DFT results

formula & symmetry & system & theory & remark & result \\
\hline
Y₅Si₃N₉ & Cmce & - & DFT (r2SCAN) & - & density of states effective mass for electrons 2.6 m₀; effective density of states at the conduction band edge at 300 K 1e+20 cm⁻³; CB1–CB2 separation 0.00 eV; effective mass (holes) 1.3 m₀; density of states effective mass of holes 1.7 m₀; effective density of states in the valence band at 300 K 5.5e+19 cm⁻³ \\
Mn₂AgZn₉ & P4/mmm & - & DFT (r2SCAN) & - & elastic modulus c11 140 GPa; elastic modulus c12 65.8 GPa; elastic modulus c13 83.6 GPa; elastic modulus c33 127 GPa; elastic modulus c44 64.6 GPa; elastic modulus c66 60.3 GPa \\
GdZnInSe₃ & Cmcm & - & r²SCAN+rVV10 & - & indium 5s band centre (filled states only, valence band top at zero) -3.01 eV; 5p orbital population per In atom (occupied states) 0.9; 4p orbital population per Se atom (occupied states) 4.7; selenium 4p band centre (filled states only, valence band top at zero) -2.62 eV \\
Ca₂PtIn₃ & P6₃/mmc & - & DFT (r2SCAN) & - & electronic density of states at the Fermi level N(EF) 0.31 per eV per atom \\
Hf3Co6Ga2 & Im-3m & - & DFT (r2SCAN) & - & PDOS(EF) of hafnium 5d orbitals per eV per atom of Hf 1.03; PDOS(EF) of cobalt 3d orbitals per eV per atom of Co 1.19; PDOS(EF) of gallium 4s orbitals per eV per atom of Ga 0.015; PDOS(EF) of gallium 4p orbitals per eV per atom of Ga 0.43 \\
MgPd₅In₂ & I4/mmm & - & DFT (r2SCAN) & elastically unstable & density 9.97 g cm⁻³ \\
LiIn₂PaSe₄ & P2/m & - & r²SCAN+rVV10 & - & distance between the nearest protactinium and selenium atoms 2.69 Å; distance between the nearest lithium and selenium atoms 2.75 Å; distance between the nearest indium and selenium atoms 3.18 Å \\
RbLiLa₂S₄ & Cmcm & - & r²SCAN+rVV10 & - & avg. Bader vol. (Rb) 28.3 Å^3; avg. Bader vol. (Li) 3.5 Å^3; avg. Bader vol. (La) 21.5 Å^3; avg. Bader vol. (S) 35.3 Å^3 \\
Nb₄Ru₄Ir₅ & I4/m & 193Ir Mössbauer spectroscopy & DFT (r2SCAN) & - & average isomer shift relative to Ir metal 0.96 mm/s \\
Na₂N₂O₃·H₂O & Pbcm & - & DFT (r2SCAN) & - & elastic modulus c44 11.7 GPa; elastic modulus c55 3.5 GPa; elastic modulus c66 20.4 GPa \\
Na2MnN2 & Ibam & - & DFT (r2SCAN) & - & magnetic transition temperature (MFA) 1690 K; TCW -1970 K; spin-wave bandwidth 463 meV; spin-wave velocity along the fastest direction 170 km s⁻¹ \\
HgP₂ & P3̄m1 & - & r²SCAN+rVV10 & - & density of states effective mass for electrons 0.50 m₀; effective density of states at the conduction band edge at 300 K 8.7e+18 cm⁻³; CB1–CB2 separation 0.66 eV; effective mass (holes) 0.23 m₀; density of states effective mass of holes 0.38 m₀; effective density of states in the valence band at 300 K 6e+18 cm⁻³ \\